Calculated properties

| formula | case | functional | remark | result |
|---|---|---|---|---|
| the reaction cyclo[C(CH3)(O)CHCHCHCH]* → (MeCp)* + O* on Pt(111) | - | r2SCAN+rVV10//rev-vdW-DF2 | the same calculation in rev-vdW-DF2 missed its lab check | Ea from the adsorbed reactant 0.93 eV |
| the reaction CH3CH2OH* → CH3CHOH* + H* on Ru(0001) precovered with 1.9 chd per nm² | 1.59 nm² cell, chd: 1,3-cyclohexadiene | optB88-vdW//rev-vdW-DF2 | the same calculation in rev-vdW-DF2 missed its lab check on clean surfaces' barriers | Ea from the adsorbed reactant 0.84 eV; reverse activation barrier from the separately adsorbed products 0.91 eV |
| the reaction Ni(Me-amd)2* → Ni(CH3NC(CH3)NCH2)(Me-amd)* + H* on Al-terminated Ni2Al3(10-11) | Me-amd: N,N'-dimethylacetamidinate | rev-vdW-DF2 | this method missed its lab check; the barrier may be too low, as DFT didn't follow the whole path | Ea from the adsorbed reactant 1.34 eV; transition-state energy referenced to the vapor-phase reactant -4.08 eV |
| reaction Hf(N(CH3)2)3(NH3)(Cp)* → Hf(N(CH3)2)3(NH2)(Cp)* + H* on Hf/N-terminated HfN(100) | - | r2SCAN+rVV10//rev-vdW-DF2 | the same calculation in rev-vdW-DF2 missed its lab check; a much lower path may exist | Ea from the adsorbed reactant 1.65 eV |
| the reaction AlF3* → AlF2* + F* on Rh(100) | - | rev-vdW-DF2 | this method missed its lab check | Ea from the adsorbed reactant 0.88 eV; transition-state energy referenced to the vapor-phase reactant -0.45 eV |
| Mo(NH3)P* dissociation to MoP* + NH3* on β-Mo2N(001) (Mo/N termination) | - | r2SCAN+rVV10//rev-vdW-DF2 | the same calculation in rev-vdW-DF2 missed its lab check | Ea from the adsorbed reactant 0.85 eV |
| the reaction AlH(CH3)2* → Al(CH3)2* + H* on Al/Co-terminated CoAl(110) precovered with 3.3 CH2CHCH2 per nm² | 0.91 nm² cell | r2SCAN+rVV10//rev-vdW-DF2 | the same calculation in rev-vdW-DF2 missed its lab check on clean surfaces' barriers; the slab's lower magnetic state isn't used | Ea from the adsorbed reactant 0.26 eV; reverse activation barrier from the separately adsorbed products 0.46 eV; transition-state energy referenced to the vapor-phase reactant -2.56 eV; change in apparent activation energy relative to the clean surface, both measured from the gas phase 0.26 eV |
| reaction SiH3Cl* → SiH2Cl* + H* on Si-terminated IrSi(011) (axes b < a < c) precovered with 2.5 CH2CHCH2 per nm² | 1.57 nm² cell | rev-vdW-DF2 | this method missed its lab check on clean surfaces' barriers; the layer rearranges into a higher form than its reference, and a lower one may exist; DFT didn't follow the whole path | Ea from the adsorbed reactant 0.35 eV; reverse activation barrier from the separately adsorbed products 2.45 eV; transition-state energy referenced to the vapor-phase reactant 0.04 eV; change in apparent activation energy relative to the clean surface, both measured from the gas phase 0.44 eV |
| CH3CH(CH2)CH3 transfer from Al(CH3CH(CH2)CH3)3Cl* to the Al-terminated NiAl(100) surface to give Al(CH3CH(CH2)CH3)2Cl* and CH3CH(CH2)CH3* | - | r2SCAN+rVV10//rev-vdW-DF2 | the same calculation in rev-vdW-DF2 missed its lab check | Ea from the adsorbed reactant 0.48 eV |
| SiH3CH3* → SiH2CH3* + H* over Si-terminated tetragonal MoSi2(112) in the presence of 4.0 N(CH3)2 per nm² | 1.24 nm² cell | optB88-vdW//rev-vdW-DF2 | the same calculation in rev-vdW-DF2 missed its lab check on clean surfaces' barriers; the barrier may be too high, as the path starts above the reactants' lowest state; the saddle has no imaginary mode on a rigid slab; the barrier may be too low, as DFT didn't follow the whole path | Ea from the adsorbed reactant 1.12 eV; reverse activation barrier from the separately adsorbed products 1.47 eV; transition-state energy referenced to the vapor-phase reactant 0.72 eV |
| reaction Ir(C2H4)2(Cp)* → Ir(C2H4)(Cp)* + C2H4* on Ir(111) precovered with 1.9 (Cp) per nm² | 1.61 nm² cell | optB88-vdW//rev-vdW-DF2 | the same calculation in rev-vdW-DF2 missed its lab check on clean surfaces' barriers; the layer has a lower arrangement that the search missed; the barrier may be too high, as the path starts above the reactants' lowest state | Ea from the adsorbed reactant 1.29 eV; transition-state energy referenced to the vapor-phase reactant 0.07 eV |
| SiIN(C(CH3)(NCH(CH3)2))(CH(CH3)2)* → SiN(C(CH3)(NCH(CH3)2))(CH(CH3)2)* + I* on the Co/Si-terminated CoSi2(110) surface | - | optB88-vdW//rev-vdW-DF2 | the same calculation in rev-vdW-DF2 missed its lab check; the barrier may be too low, as DFT didn't follow the whole path | Ea from the adsorbed reactant 0.27 eV |